DFT results

According to r2SCAN meta-GGA, hcp Ru (10-11)[1-210] symmetric tilt grain boundary containing P (interstitial site of lowest energy, 1 impurity atom per 0.66 nm²) (remark: this method missed its lab check) has a segregation energy from a substitutional site in bulk Ru (negative if bound) of 0.84 eV.